near-interface N vacancy in SiO$_{2}$/GaN(1$\bar{1}$00), 4.4 Å deep in GaN, measured from interface 1, 4-fold coordinated by Ga by HSE06 (remark: one site in one model; this method missed its lab check) -> effective correlation energy U (charge +2) -0.05 eV, effective correlation energy U (charge +1) 2.57 eV, effective correlation energy U (charge 0) 0.14 eV
(10$\bar{1}$1) tantalum(III) nitride surface (#189), ε-phase structure, 17.1 Å slab, relaxed in the 1×1 cell, cut between atomic planes 0.53 Å apart, with N outermost on both sides, for the outermost N atom by r2SCAN (remark: r2SCAN probably overstates the clean faces' magnetism) -> outward displacement from the bulk site -0.11 Å, lateral displacement from the bulk site 0.10 Å, Bader charge -1.54 e, shortest N-Ta distance 1.97 Å
CoF on the mixed cobalt/silicon-terminated CoSi$_{2}$ (110) surface by rev-vdW-DF2 (remark: some starts fell apart, so it may be short-lived) -> shortest bond from adsorbate Co to surface Si 2.48 Å, shortest bond from adsorbate Co to surface Co 2.76 Å, Co-F bond length within the adsorbate 1.76 Å
β-Ga$_{2}$O$_{3}$ (space group C2/m) doped with 1.6×10²¹ cm⁻³ P (4.17% substitution on the Ga sublattice), ordered neutral dopants, site CN = 4 (O neighbors), undoped-host lattice (r2SCAN), site sym. m, w/o SOC by HSE06 on r2SCAN geometries (remark: not checked against measurements) -> theoretical band gap of the undoped host 4.149 eV
the reaction C2H5* → CH3CH* + H* on Ir(100) by harmonic transition-state theory on r2SCAN+rVV10//rev-vdW-DF2 (remark: the same calculation in rev-vdW-DF2 missed its lab check on barriers) -> log10 of the forward rate constant in s⁻¹ (200 °C) 13.0, log10 of the forward rate constant in s⁻¹ (300 °C) 12.9, log10 of the forward rate constant in s⁻¹ (400 °C) 12.9, log10 of the backward rate constant in s⁻¹ (300 °C, per site at unit coverages) 7.1
TiN(001)/monoclinic ZrO$_{2}$(010)/TiN(001) capacitor with excess oxygen (5.5 atoms/nm²), N atom (bonded to 6 Ti at 2.04 to 2.26 Å; 2.0 Å from the defect's centre; 4.3 Å into the electrode from the electrode's other outer plane) at interstitial H (3.3 Å into the electrode from the electrode's outer plane) in a stack by r2SCAN (remark: one small model of the interface; a lower structure may be missing) -> Bader charge of N (ground state) -1.77 e
bare rutile-phase SnO$_{2}$(110) slab, reaction Sn(tfac)4* + 4 H* (on O) → Sn vacancy holding 4 H + Sn(tfac)4(g) (tfac = trifluoroacetylacetonate) at a top Sn atom (originally bonded to 5 O), surface area of 1.29 nm² per cell by ωB97M-V//r2SCAN+rVV10 (remark: not checked against measurements; a state may be metastable; crowded by its periodic images; sensitive to the slab's thickness) -> desorption energy of the etch product 4.06 eV
Mn5 cluster on freestanding monolayer MoS$_{2}$ with one in 16 top S atoms missing, most favorable stacked or standing-up configuration by r2SCAN+rVV10 -> shortest Mn-Mn distance within the cluster 2.41 Å, shortest distance to a surface S atom 2.27 Å, net Bader charge on the cluster 1.98 e, net Hirshfeld spin moment on the cluster 5.5 μB, adhesion energy against the free cluster frozen in this shape (positive if bound) 6.00 eV